Ni(OH)F [Pmn2₁] by r2SCAN+U → magnetic moment 0.00 μB/atom